Simulation summary

With DFT (PBEsol), we obtain for magnesium lanthanum tantalum oxide (Mg₂LaTaO₆) (space group No. 148) (pressure: 7.5 GPa) a median of the energy distribution of optical transitions of 8.148 eV.
Calculations on ZrCoGa2 (space group Cmcm) with PET-OMat-S (machine-learned potential) yield a Hill shear modulus of 58.99 GPa, a Young's modulus E in the Hill approximation of 153.7 GPa, a Poisson's ratio (Hill) of 0.303, a longitudinal wave velocity of the polycrystalline aggregate of 5.196 km s⁻¹, a transverse sound velocity vt of the polycrystalline aggregate of 2.763 km s⁻¹ and a Debye temperature from elastic constants of 368.2 K.
Calculations on Zr4NbN4 (space group I4/m) (on the lattice of Ti4NbN4) with MACE-MPA-0 (machine-learned potential) yield an incompressibility of 503 GPa.
Calculations on ZrAgZn (space group P-62m) (+3.6% shear strain between [0001] and [1-100]) with PET-MAD-S 1.6 (machine-learned potential) yield a strain energy of 3.470 meV/atom and a τ of 1.723 GPa.